First-principles data

Q: What does optB88-vdW//rev-vdW-DF2 give for H transfer from adsorbed NH3 to adsorbed acac, giving Hacac* + NH2*, on Mo(321) (Hacac: acetylacetone (enol), acac: acetylacetonate) (remark: not checked against measurements)?
A: The surface reaction energy ΔE, each adsorbate in its own cell is -0.08 eV.

Q: What does r²SCAN give for wurtzite AlN co-doped with Ca (16.7% of cation sites) and Hf (16.7% of cation sites) ((0001) film at 0% biaxial strain, one quasi-random Al32Ca8Hf8N48 cell) (remark: not checked against measurements)?
A: The longitudinal acoustic velocity along c (open circuit) is 7.26 km s⁻¹.